Simulation summary

wurtzite AlN [P63mc], Li on Al's site next to Y on Al's site, charge -1, spin 1/2, about Cs symmetry, nucleus: Y with 5 N at 2.15 to 2.70 Å, part of the defect, 2.16 Å from the atom with the most spin / HSE06 (remark: the isotropic part lacks core polarization) / ⁸⁹Y Fermi contact coupling a_iso -8.37 MHz / anisotropic ⁸⁹Y hyperfine parameter b (A∥ = a + 2b) -5.78 MHz
cubic yttrium(III) oxide [Ia-3], complex of Al at the Y position and Al at the Y position (AlY–AlY), charge -1, spin 1/2, on the Y site with 6 O at a mean 2.28 Å and the Y site with 6 O at a mean 2.28 Å, about C1 symmetry, nucleus: Y with 6 O at 2.27 to 2.35 Å, 3.8 Å from the atom with the most spin / PBEsol on HSE06 geometries (remark: hardly checked against measurements for such a metal; the orbital term is left out, and may be large; the isotropic part lacks core polarization) / ⁸⁹Y Fermi contact coupling a_iso -27.1 MHz / anisotropic ⁸⁹Y hyperfine parameter b (A∥ = a + 2b) -1.02 MHz
corundum (aluminium oxide), complex of Y at the Al position and a native O interstitial (Y_{Al}–O_{i}), charge -1, spin 1/2, about C1 symmetry, nucleus: Y with 7 O at 2.09 to 2.30 Å, part of the defect, 3.87 Å from the atom with the most spin / PBEsol on HSE06 geometries (remark: this charge is never the stable one; the isotropic part lacks core polarization) / ⁸⁹Y Fermi contact coupling a_iso -8.81 MHz / anisotropic ⁸⁹Y hyperfine parameter b (A∥ = a + 2b) -2.35 MHz